Computed values

With r2SCAN meta-GGA, we obtain for silver at the Σ3 (112)[1-10] symmetric tilt grain boundary in fcc copper (substituting for Cu 3.2 Å from the boundary plane, one solute atom per 0.63 nm²) (remark: this method missed its lab check) a segregation energy ΔE_seg from a bulk Cu substitutional site (negative if bound) of -0.24 eV.